HI surface species on an Al3Ti(110) slab with aluminum termination | detailed balance with unit sticking on rev-vdW-DF2 (remark: this method missed its lab check on binding energies; some starts fell apart, so it may be short-lived) | log10 of the desorption rate constant in s⁻¹ (200 °C) 11.6 | log10 of the desorption rate constant in s⁻¹ (300 °C) 12.0 | log10 of the desorption rate constant in s⁻¹ (400 °C) 12.3
atomic Zn adsorbed on Cu(111) | detailed balance with unit sticking on RPBE//rev-vdW-DF2 (remark: the same calculation in rev-vdW-DF2 missed its lab check on binding energies) | log10 of the desorption rate constant in s⁻¹ (200 °C) 6.8 | log10 of the desorption rate constant in s⁻¹ (300 °C) 8.0 | log10 of the desorption rate constant in s⁻¹ (400 °C) 8.8